r2SCAN+rVV10 predicts that Cs2NiSe4 [C2/m, #12] has a heat of formation of -0.76 eV atom⁻¹.